Relaxed structures from a DFT study of Ru substituting for Co at the Σ3 (112)[1-10] symmetric tilt grain boundary in fluorite CoSi2

They can include metastable forms and reference structures, such as a clean host or a free molecule. Learned potentials proposed many of the starting structures, and made any amorphous part.

A bicrystal and its third vector (Co65RuSi132), relaxed in r2SCAN:
198
Lattice="11.276 0 0 0 9.2068 -0.0062 0 -0.0163 24.1728" pbc="T T T"
Si 2.819 0.875 -0.003
Si 10.335 0.875 -0.003
Si 0.939 2.673 0.967
Si 4.698 2.672 0.966
Si 8.456 2.672 0.966
Co 0.939 4.949 1.149
Co 4.697 4.947 1.147
Co 8.457 4.947 1.147
Si 0.939 7.261 1.174
Si 4.698 7.259 1.174
Si 8.456 7.259 1.174
Co 2.819 1.86 1.997
Co 6.577 1.859 1.996
Co 10.335 1.86 1.997
Si 2.819 8.728 2.093
Si 6.577 8.727 2.092
Si 10.335 8.728 2.093
Si 2.818 4.186 2.211
Si 6.577 4.185 2.209
Si 10.336 4.186 2.211
Si 0.939 1.138 3.183
Si 4.699 1.138 3.184
Si 8.455 1.138 3.184
Co 0.939 8.06 3.248
Co 4.697 8.058 3.247
Co 8.456 8.058 3.247
Si 0.939 5.723 3.274
Si 4.698 5.721 3.271
Si 8.456 5.721 3.271
Si 2.82 2.63 4.249
Si 6.577 2.631 4.248
Si 10.333 2.63 4.249
Si 2.818 7.257 4.35
Si 10.335 7.257 4.35
Co 2.818 4.945 4.352
Co 6.577 4.948 4.35
Co 10.335 4.945 4.352
Si 6.577 7.259 4.351
Co 0.939 1.882 5.341
Co 4.702 1.882 5.34
Co 8.451 1.882 5.34
Si 0.939 4.19 5.422
Si 4.698 4.186 5.423
Si 8.455 4.186 5.423
Si 0.939 8.779 5.425
Si 4.698 8.78 5.421
Si 8.456 8.78 5.421
Si 2.823 1.111 6.418
Si 6.577 1.116 6.441
Si 10.331 1.111 6.418
Si 2.819 5.715 6.516
Si 6.577 5.717 6.515
Si 10.334 5.715 6.516
Co 2.818 8.013 6.527
Co 6.577 8.018 6.527
Co 10.336 8.013 6.527
Si 0.939 2.668 7.51
Si 4.713 2.655 7.517
Si 8.44 2.655 7.517
Co 0.939 4.966 7.616
Co 4.7 4.958 7.611
Co 8.453 4.958 7.611
Si 4.699 7.248 7.618
Si 8.454 7.248 7.618
Si 0.939 7.255 7.631
Co 2.836 1.878 8.575
Co 6.577 1.872 8.619
Co 10.317 1.878 8.575
Si 2.82 4.167 8.671
Si 6.577 4.164 8.676
Si 10.334 4.167 8.671
Si 2.83 8.769 8.663
Si 6.577 8.769 8.668
Si 10.323 8.769 8.663
Si 0.939 1.099 9.497
Si 4.696 1.098 9.635
Si 8.458 1.098 9.635
Si 0.939 5.627 9.784
Si 4.701 5.623 9.777
Si 8.453 5.623 9.777
Co 4.698 8.026 9.859
Co 8.456 8.026 9.859
Co 0.939 8.053 9.886
Si 2.823 7.14 10.712
Si 6.577 7.14 10.715
Si 10.33 7.14 10.712
Si 2.849 2.513 10.752
Si 6.577 2.481 10.797
Si 10.305 2.513 10.752
Co 6.577 4.85 10.897
Co 2.824 4.859 10.9
Co 10.33 4.859 10.9
Ru 0.939 1.354 11.872
Co 4.689 1.483 11.932
Co 8.465 1.483 11.932
Si 4.697 3.867 11.944
Si 8.456 3.866 11.944
Si 0.939 3.868 11.957
Si 0.939 8.15 12.146
Si 4.691 8.302 12.09
Si 8.462 8.302 12.09
Si 2.828 6.508 13.061
Si 6.577 6.518 13.057
Si 10.326 6.508 13.061
Co 2.833 4.246 13.247
Co 6.577 4.243 13.237
Co 10.321 4.246 13.247
Si 2.833 1.941 13.28
Si 6.577 1.928 13.255
Si 10.321 1.941 13.28
Co 0.939 7.251 14.143
Co 4.698 7.333 14.092
Co 8.457 7.333 14.092
Si 0.939 0.387 14.246
Si 4.699 0.461 14.185
Si 8.455 0.461 14.185
Si 0.939 4.95 14.318
Si 4.706 5.003 14.308
Si 8.448 5.003 14.309
Co 2.823 1.117 15.35
Co 6.577 1.129 15.334
Co 10.331 1.117 15.35
Si 2.817 8.034 15.295
Si 6.577 8.048 15.287
Si 10.337 8.033 15.295
Si 2.821 3.453 15.37
Si 6.577 3.46 15.359
Si 10.333 3.452 15.37
Si 4.698 6.552 16.349
Si 8.456 6.552 16.349
Si 0.939 1.903 16.444
Si 4.7 1.921 16.447
Si 8.454 1.921 16.447
Co 4.7 4.236 16.447
Co 8.454 4.236 16.447
Si 0.939 6.521 16.378
Co 0.939 4.206 16.46
Co 6.577 7.293 17.445
Si 2.821 0.388 17.52
Si 6.577 0.395 17.508
Si 10.333 0.387 17.52
Si 2.817 4.985 17.523
Si 6.577 4.993 17.522
Si 10.337 4.985 17.523
Co 2.821 7.287 17.455
Co 10.333 7.287 17.455
Si 0.939 8.051 18.544
Si 4.7 8.058 18.541
Si 8.454 8.058 18.541
Co 0.939 1.147 18.62
Co 4.7 1.155 18.618
Co 8.454 1.155 18.618
Si 0.939 3.447 18.622
Si 4.697 3.456 18.61
Si 8.457 3.456 18.61
Si 2.818 6.518 19.632
Si 6.577 6.522 19.627
Si 10.335 6.518 19.632
Si 2.819 1.92 19.707
Si 6.577 1.923 19.708
Si 10.335 1.92 19.708
Co 2.819 4.213 19.706
Co 6.577 4.216 19.703
Co 10.335 4.213 19.706
Co 0.939 7.294 20.718
Co 4.698 7.297 20.714
Co 8.456 7.297 20.714
Si 0.939 0.396 20.76
Si 4.698 0.399 20.758
Si 8.456 0.399 20.758
Si 0.939 5.002 20.766
Si 4.698 5.005 20.764
Si 8.456 5.005 20.764
Si 2.819 8.068 21.742
Si 6.577 8.068 21.742
Si 10.335 8.068 21.742
Co 2.818 1.142 21.943
Co 6.577 1.143 21.942
Co 10.336 1.142 21.943
Si 2.819 3.543 21.868
Si 6.577 3.544 21.864
Si 10.335 3.543 21.868
Si 0.939 2.024 22.797
Si 4.698 2.024 22.796
Si 8.456 2.024 22.796
Si 0.939 6.681 22.891
Si 4.698 6.682 22.888
Si 8.456 6.682 22.888
Co 0.939 4.31 22.983
Co 4.699 4.312 22.98
Co 8.455 4.312 22.98
Si 2.819 5.289 24.023
Si 6.577 5.292 24.024
Si 10.335 5.289 24.023
Co 2.818 7.675 24.033
Co 6.577 7.676 24.031
Co 10.335 7.675 24.033
Si 6.577 0.86 24.169
